compound & symmetry & case & functional & remark & result \\
\hline
clean Ru(0001) & - & C atom (in CH3S; bonded to 3 H and S) of reacted MeSH (split into CH3S (on Ru) and H (on Ru)), surface coverage 0.99 nm⁻² & RPBE ΔSCF on r²SCAN+rVV10 geometries & not checked against measurements; other products may be lower & core-level C 1s binding-energy shift (relative to C bonded to 3 H and S in gaseous MeSH, after adding the adsorbate-free surface's work function) -1.79 eV \\
N interstitial in a metal–insulator–metal stack of amorphous Al₂O₃ with Ru(0001) electrodes & - & 1.1 Å from the outermost electrode layer at interface 1, areal density 10.5×10¹³ cm⁻² & r²SCAN & one site in one model; only its sign was checked against measurements & ΔΦe, positive for increasing effective work function -0.02 eV \\
GaN(10-10) (clean surface) & - & Si atom (in C4H12NSi; bonded to 2 C and N, and to N of the surface) of reacted SiMe3(NMe2) (split into C4H12NSi (on Ga and N) and CH3 (on Ga)), surface coverage 1.01 nm⁻² & r²SCAN ΔSCF on r²SCAN+rVV10 geometries & its lab check passed, but had no case like this; other products may be lower & Si 2p3/2 XPS binding energy referred to the vacuum level of the surface before adsorption and calibrated to a single measured peak 106.41 eV \\
clean Mo(110) vs. AlN(0001) with 75% of the top-layer Al atoms capped by NH₂ and the other 25% by NH₃ & - & initial uptake of MoO2Cl2 after the inhibitor aniline (100 Pa; a full layer wherever it stays), at 10 Pa precursor & transition-state theory on rev-vdW-DF2//r²SCAN+rVV10 (no better than guessing on published processes) & this method missed its lab check on sticking probabilities; first steps on ideal surfaces, not a film's selectivity; the limits are for a further step that takes 1 s or no time; this approach missed its lab check on selectivity; uptake on AlN is rough; uptake on Mo(110) may be too high & minimum log10 ratio of the uptake rate on Mo(110) to that on AlN at 250 °C -8.1; minimum log10 ratio of the uptake rate on Mo(110) to that on AlN at 400 °C -6.1; minimum log10 ratio of the uptake rate on Mo(110) to that on AlN at 550 °C -4.9; upper limit of the log10 uptake-rate ratio Mo(110)/AlN at 250 °C 5.1; upper limit of the log10 uptake-rate ratio Mo(110)/AlN at 400 °C 4.1; upper limit of the log10 uptake-rate ratio Mo(110)/AlN at 550 °C 3.5 \\
aqueous cleavage of the Si-O bond of Si(OH)3-OH by HF with HCl & - & 3 additional explicit water molecules, 1 M preassociated etchant, associative pathway & PBE0-D3(BJ)/SMD//B3LYP-D4 & this method missed its lab check & TS3 free energy vs. free reactants (Si-O bond rupture, 25 °C) 20.2 kJ mol⁻¹; G(product complex) − G(separated reactants) at 25 °C -15.3 kJ mol⁻¹ \\
the gas-phase ion-pair formation e⁻ + BCl3(OH2) → BCl2(OH2)⁺ + Cl⁻ + e⁻ & - & - & r²SCAN-D4//ωB97X-D3(BJ) & not checked against measurements & 0 K thermochemical threshold energy 7.05 eV \\
the reaction Ti(Cp)* + H* → Ti* + CpH* on Si-terminated C49-TiSi2(021) (axes a < c < b) & - & - & RPBE//rev-vdW-DF2 & this method puts whole depositions too far uphill & surface reaction energy ΔE, each adsorbate in its own cell 2.05 eV \\
In-Ga-Zn oxide (amorphous, 3:1:2 metal atomic ratio) & - & Ga atom (neighbours O at 1.83, 1.84, 1.88 and 1.96 Å; nearest metal Zn at 2.91 Å; 2.88 Å from the defect) at interstitial H (charge +1; as a hydroxyl; nearest metals In at 2.6 Å, In at 2.7 Å, Ga at 2.9 Å, In at 3.0 Å and Ga at 3.1 Å) & HSE06 on r²SCAN geometries & such values missed their lab check; a learned potential made the glass; the sign means little, as η is near 1 & ⁷¹Ga quadrupole coupling constant (C_Q) -25.0 MHz; EFG asymmetry parameter η 0.94 \\
amorphous In-Ga-Zn oxide (In:Ga:Zn = 2:3:1) & - & Zn atom (bonded to 4 O; 3.68 Å from the defect) at an O vacancy (charge +2; the missing O was bonded to 1 In and 2 Ga; nearest metals Ga at 2.2 Å, In at 2.3 Å, Ga at 2.4 Å, Ga at 3.4 Å and Zn at 3.5 Å) & r²SCAN & not checked against measurements; a learned potential made the glass; without the cell's charged background, about 0.2 eV higher per unit of positive charge; with the core hole its sign may differ & Zn 1s binding energy shift without final-state effects, relative to the Zn average in the defect-free film -0.03 eV; initial-state ΔBE(Zn 1s) vs. the same atom without the defect 0.05 eV \\
ZrSn₂ & #70 & crystal structure from r²SCAN, cell edges a, b, c in order of increasing length & PBEsol + Boltzmann transport with a constant relaxation time & the same calculation in r2SCAN missed its lab check on Hall coefficients for a constant mean free path; the mean Hall coefficient's sign depends on the scattering that is assumed & ordinary Hall coefficient R0 at 295 K in a weak field parallel to a (negative for electron-like carriers) -1.40 ×10⁻¹⁰ m³/C; ordinary Hall coefficient for B ∥ b and ωcτ ≪ 1 at 295 K (RH < 0 for electrons) -2.02 ×10⁻¹⁰ m³/C; low-field ordinary Hall coefficient RH at 295 K for B ∥ c -2.02 ×10⁻¹⁰ m³/C; orientationally averaged weak-field ordinary Hall coefficient at 295 K -1.81 ×10⁻¹⁰ m³/C \\
polar orthorhombic ZrO₂ with both Sn substitution (6.25% of cation sites) and uncompensated O-site vacancies (3.12% of O sites) & - & σ = 0, single SQS configuration, Zr₃₀Sn₂O₆₂ & HSE06 on r²SCAN+rVV10 geometries & not checked against measurements & calculated band gap (counting any defect levels) 3.39 eV \\
amorphous In-Zn-O with In:Zn = 1:1 & - & O atom (bonded to 2 In and 1 Zn; 3.55 Å from the defect) at an O vacancy holding one H (charge +1; as H on metal; the missing O was bonded to 3 In and 1 Zn; nearest metals Zn at 2.0 Å, In at 2.2 Å, In at 2.2 Å, In at 2.7 Å and Zn at 3.3 Å) & r²SCAN & not checked against measurements; a learned potential made the glass; without the cell's charged background, about 0.2 eV higher per unit of positive charge; with the core hole its sign may differ & O 1s binding energy shift without final-state effects, relative to the O average in the defect-free film -0.47 eV; initial-state ΔBE(O 1s) vs. the same atom without the defect 0.06 eV \\
AlB2-type magnesium diboride & #191 & at the r2SCAN equilibrium geometry & LAK + Boltzmann transport with a constant mean free path & the same calculation in r2SCAN missed its lab check & ordinary Hall coefficient R0 at 295 K in a weak field parallel to a (negative for electron-like carriers) 0.004 ×10⁻¹⁰ m³/C; low-field ordinary Hall coefficient RH at 295 K for B ∥ c 2.96 ×10⁻¹⁰ m³/C; orientationally averaged weak-field ordinary Hall coefficient at 295 K 0.989 ×10⁻¹⁰ m³/C \\
lanthanum- and cerium-doped Pca2_1 HfO₂ with the two dopants on 6.25% and 3.12% of the cation sites respectively and 1.56% of the O sites vacant for charge compensation & - & σ = 0, single SQS configuration, Hf₂₉La₂CeO₆₃ & r²SCAN+rVV10 & - & average Bader charge of La 2.13 e; average Bader charge of Hf 2.73 e; average Bader charge of Ce 2.42 e; average Bader charge of O -1.36 e \\
the gas-phase dissociation Zr(SiH3)4 → Zr(SiH3)3 + SiH3 & - & - & ωB97M-V//ωB97X-D3(BJ) & not checked against measurements & dissociation energy at 0 K 2.29 eV \\
NH₂/H-terminated Si(100)-(2×1) (one of each per dimer, all NH₂ on the same side of the dimer row) & - & surface Si atom (bonded to H and 2 Si, and to C of the adsorbate; 1.6 Å below the adsorbate-free surface's top heavy atom) beside reacted acetylacetone (enol) (inserted into a surface Si-Si bond), surface coverage 0.85 nm⁻² & r²SCAN ΔSCF on r²SCAN+rVV10 geometries & other products may be lower & Si 2p3/2 XPS binding energy referred to the vacuum level of the surface before adsorption and calibrated to a single measured peak 103.80 eV; Si 2p3/2 chemical shift referenced to the substrate's own Si 2p3/2 line 0.55 eV; initial-state contribution to the Si 2p3/2 core-level shift relative to the substrate peak 0.13 eV; Si 2p3/2 final-state shift vs. the substrate line 0.42 eV \\
t-ZrO₂:Be (P42/nmc) with 3.12% Be on the cation sublattice and 1.56% charge-compensating V_O on the O sublattice & - & coherent with the (001) plane of the polar phase at -2% biaxial strain, in its own most stable orientation, one SQS supercell (Zr₃₁BeO₆₃) & DFT-LDA & not checked against measurements & calculated band gap (counting any defect levels) 3.94 eV \\
β-Si₃N₄(0001) surface with 6.0 OH and 6.0 NH groups per nm² & - & surface N atom (bonded to H and 2 Si; accepting an H bond from O, donating an H bond to O; 1.4 Å below the surface's top heavy atom; one of 9 alike) & PBEsol ΔSCF on r²SCAN+rVV10 geometries & its lab check passed, but had no case like this; the surface is metastable, as it has a lower form & binding energy Eb of the nitrogen 1s level with respect to the vacuum level on a scale anchored to one measured peak 403.66 eV; N 1s chemical shift referenced to the substrate's own N 1s line 0.74 eV \\
layer of N adatoms on the Si-terminated (111) surface of CoSi₂ & - & A = 1.12 nm² & r²SCAN+rVV10//rev-vdW-DF2 & not checked against measurements; the surface itself rearranges; may be too high, as it was run without spin; may be far too high, as forms that rebuild the surface were set aside & average formation energy per adsorbate with respect to N₂ gas, 13.5 adsorbates/nm² -0.40 eV \\
CH2CHCCH adsorbed on Al/Co-terminated CoAl(110) & - & - & rev-vdW-DF2 & this method missed its lab check & adsorption energy, with more negative values meaning stronger binding -3.13 eV; formation energy ΔEf with respect to gaseous CH₄ and H₂ 3.77 eV \\
methylated amorphous SiO2 (a model of SiOCH), with 2.8 Si-CH3 and 1.4 OH per nm² & - & ethanethiol adsorbed, 1.45 nm² cell & transition-state theory on HSE06-D3(BJ)//r²SCAN+rVV10 & not checked against measurements; one patch of a glass that a learned potential made; the slab may have a lower form & Arrhenius activation energy for molecular desorption (250 °C) 0.59 eV; log10 of the molecular desorption rate constant in s⁻¹ at 150 °C 8.9; log10 of the molecular desorption rate constant in s⁻¹ at 250 °C 10.3; log10 of the molecular desorption rate constant in s⁻¹ at 350 °C 11.2; log10 of the molecular desorption rate constant in s⁻¹ at 450 °C 11.8 \\
O_i defect in amorphous Ga-Zn oxide, cation ratio Ga:Zn = 5:1 & - & at a site where it rests at charge 0 as a peroxide ion, with O bonded to Ga at 2.00 Å, Zn at 2.32 Å, and O bonded to Ga at 1.89 Å, Ga at 1.93 Å, Fermi level at the conduction band minimum, against ½O2 & DD-PBE0 & a learned potential made the glass; not checked against measurements, and a related check on crystals missed; a single hole may be bound too weakly; one site in one model & formation energy in charge state -1 -0.51 eV \\
hydrogen-passivated (2×1) reconstruction of the silicon (001) surface, outside the reaction site & - & reaction SiH3* + H* → SiH2* + H2(g) (elimination from an adsorbed fragment; the group's H leaves with the other site's H, and its Si atom bonds to that site) at neighbouring atoms of two dimers in one row (Ge-SiH3 and Ge-H), surface supercell of 2.36 nm² & HSE06-D3(BJ)//r²SCAN+rVV10 & not checked against measurements & activation energy 2.48 eV; reverse barrier from the adsorbed products 1.46 eV \\
aqueous-phase ligand exchange [Ni(H₂O)₆]²⁺ + C₄H₄O₅²⁻ → [Ni(C₄H₄O₅)(H₂O)₅] + H₂O & - & ligand, in any protonation state: L-malate & ωB97M-V/SMD//B3LYP-D4 with no outer waters & this method missed its lab check; the method's mean absolute error on like measurements is 8.1 log units & log₁₀ K_bind (25 °C) 12.2; ΔG°_rxn(25 °C) -69.6 kJ mol⁻¹ \\
amorphous Ga-Zn-O with Ga:Zn = 1:5 & - & Ga atom (bonded to 4 O at 1.83 to 1.89 Å) (the higher in coupling of 2 such), melt-quench model no. 2, without defects & HSE06 on r²SCAN geometries & such values missed their lab check; a learned potential made the glass & ⁷¹Ga quadrupole coupling constant (C_Q) 21.8 MHz \\
the fcc Cu(111) / about 10 Å of melt-quenched W5Si3 / fcc Cu(111) junction & - & mean of 3 small samples, listed from the bottom up, close-packed rows parallel, the two leads twinned & r²SCAN + Landauer transport & this method missed its lab check on sharp joins of pure metals; a learned potential made the glass & RA 2.55 fΩ m² \\
tetragonal polymorph of ZrO₂ (P42/nmc) with 3.12% of its cation sites taken by Ba and 6.25% by Ta & - & σ = 0, single SQS configuration, Zr₂₉Ta₂BaO₆₄ & r²SCAN+rVV10 & - & average Bader charge of Ta 3.00 e; average Bader charge of Zr 2.69 e; average Bader charge of Ba 1.54 e; average Bader charge of O -1.34 e \\
wurtzite-structure AlN containing 12.5 at.% magnesium and 12.5 at.% titanium relative to total cations & - & σ = 0, single SQS configuration, Al₃₆Mg₆Ti₆N₄₈ & r²SCAN+rVV10 & - & mean Z*⊥(Al), perpendicular to c 2.61 e; average cc component of the Born effective charge tensor of Al 2.76 e; mean Z*⊥(Ti), perpendicular to c 3.41 e; average cc component of the Born effective charge tensor of Ti 3.75 e; mean Z*⊥(Mg), perpendicular to c 1.83 e; average cc component of the Born effective charge tensor of Mg 2.09 e \\
amorphous In-Zn-O with In:Zn = 2:1 & - & In atom (bonded to 6 O; 3.49 Å from the defect) at an O vacancy holding two H (charge +2; as one H on metal and a hydroxyl; the missing O was bonded to 4 In; nearest metals In at 2.1 Å, In at 2.2 Å, In at 2.7 Å, In at 3.1 Å and In at 3.5 Å) & r²SCAN & such values missed their lab check, which had only other elements; a learned potential made the glass & C_Q (e²qQ/h) of ¹¹⁵In -166 MHz; EFG asymmetry parameter η 0.84 \\
amorphous InGaZnO4 (cooled at 270 K/ps) & - & O atom (bonded to 3 In and 1 Zn; 3.77 Å from the defect) at an O vacancy (charge +2; the missing O was bonded to 1 In and 3 Zn; nearest metals Zn at 1.9 Å, Zn at 2.1 Å, In at 2.6 Å, Zn at 2.9 Å and Ga at 3.3 Å) & r²SCAN & such values missed their lab check; a learned potential made the glass; includes a lasting rearrangement of the glass & ¹⁷O quadrupolar coupling constant C_Q 1.84 MHz; EFG asymmetry parameter η 0.61 \\
the gas-phase dissociation CHCl2Br⁻ (in loosely held pieces) → CCl2Br + H⁻ & - & - & ωB97M-V//ωB97X-D3(BJ) & not checked against measurements & dissociation energy at 0 K 4.47 eV \\
wurtzite-structure AlN containing 16.7 at.% magnesium and 16.7 at.% titanium relative to total cations & - & (0001) film, equibiaxial strain +3%, one SQS realization, cell contents Al₃₂Mg₈Ti₈N₄₈ & r²SCAN+rVV10 & - & crystallographic density 3.243 g cm⁻³; effective polar phonon frequency for E ⊥ c 592 cm-1; effective polar phonon frequency parallel to c 490 cm-1 \\